DFT results

According to MACE-MPA-0 (machine-learned potential), Se2Zr (P21/c, No. 14) has a formation energy from the elements of -1.21 eV atom⁻¹.

At the PBE+D3(BJ) level, CuLuSSe (I41md, No. 109) shows a mean atomic volume of 19.8 Å³ per atom.

According to rev-vdW-DF2, Hg2SeTe (C2/m, No. 12) has a theoretical density of 9.321 g cm⁻³, an average nearest-neighbour interatomic distance of 2.914 angstrom, a lattice parameter along the a axis of 13.18 angstrom, a b-axis length of 4.143 angstrom, a c-axis length of 8.280 angstrom and a cell angle beta (conventional cell) of 106.7 deg.

According to DFT (PBEsol), Cd3SeTe2 (I4/mmm) has a mean atomic volume of 25.6 Å³ per atom.

According to SevenNet-0 (machine-learned potential), BiLa2O6Ti (P4/mmm, No. 123) (remark: without LO-TO splitting) has a maximum zone-center phonon frequency (no LO-TO splitting) of 700 cm^-1.

At the SevenNet-l3i5 (machine-learned potential) level, an isolated sheet of Bi2Te3 shows an in-plane ⟨Y2D⟩ of 15.11 N/m.

According to DFT (LDA), NbReS2Se2 (P-6m2, No. 187) (ε_biax = +3% in the (0001) plane) has a DOS within ~0.2 eV of EF of 0.692 states/eV per atom.

At the DFT (PBEsol) level, Fe3Na3O8Pd (R-3m, No. 166) (remark: not the ground state; doubtful: the cells may be in different spin or electronic states, so their differences needn't come from the stated change) shows a theoretical density of 4.625 g cm⁻³, an average nearest-neighbour interatomic distance of 2.090 angstrom, a lattice parameter along the a axis of 6.004 angstrom, a c-axis length of 16.25 angstrom and a ⟨dNN⟩ (Pd site, 6-fold coordination) of 2.007 angstrom.